[r²SCAN+U] Ba₂CrSnO₆ (I4/mmm): Curie Weiss temperature = -16 K
[r²SCAN shifted to the HSE06 gap] MgZnSi₂O₆ (Pbca): refractive index at 589 nm (along a) = 1.68, refractive index at 589 nm (along b) = 1.67, refractive index at 589 nm (along c) = 1.66
[r²SCAN+rVV10] SrGdCuTe₃ (Cmcm): hole mass (along a) = 0.48 m_e, hole mass (along c) = 0.58 m_e, hole mass (along b) = 1.2 m_e
[r²SCAN] VFe₅Si₄ (P4/mmm): energy of formation = -0.2 eV per atom
[r²SCAN] CaZn₃Ge₂ (C2/m): volume = 19 Å³ per atom
[r²SCAN] YB₂C₂ (I4/mcm): unscreened plasma energy of free electrons = 5.58 eV, least unscreened plasma energy over polarisations = 5.43 eV, lowest plasmon = 19.34 eV, sunlight absorbed by an opaque piece = 48 %, daylight through a 10 nm film = 63 %, width of hyperbolic range = 0.00 eV
[r²SCAN] Ca3AuO (Pm-3m): interband ε2 (0.5 eV) = 69, interband ε2 (0.75 eV) = 20, interband ε2 (1 eV) = 8.8, interband ε2 (1.25 eV) = 4.9, interband ε2 (1.5 eV) = 2.9, interband ε2 (2 eV) = 1.0
[r²SCAN+rVV10] Rb₃Y₃HfSe₈ (R3̄m): hole mass (in the ab plane) = 0.49 m_e, hole mass (along c) = 8.4 m_e
[HSE06] TlC3H2Se (P-1): calculated least direct gap = 2.14 eV, calculated band gap with spin-orbit coupling = 1.82 eV, calculated least direct gap with spin-orbit coupling = 1.82 eV
[r²SCAN] AcMg₂VN₄ (Pmn2₁): electrons per atom (filled shells, N 2p) = 4.3, band centre from the valence band top (filled shells, N 2p) = -1.99 eV
[r²SCAN] Nb₁₅MoO₄₁ (C2): states at the Fermi level = 0.095 per eV per atom
[r²SCAN] Ti₄Co₂Ni₃ (C2/m): nearest neighbours (Ti–Ni) = 2.38 Å, nearest neighbours (Ti–Co) = 2.52 Å